{"compound": "SrZn2N2", "space_group": "P-3m1, No. 164", "method": "DFT (r2SCAN)", "mass density [g/cc]": 6.10, "energy above the lowest-energy combination of other phases [meV/atom]": -5, "cohesive energy per atom [eV atom⁻¹]": 3.29}
{"compound": "K2CuFeF6", "space_group": "Fm-3m", "method": "r2SCAN+U", "mass density [g/cc]": 3.75, "energy above the lowest-energy combination of other phases [meV/atom]": 58}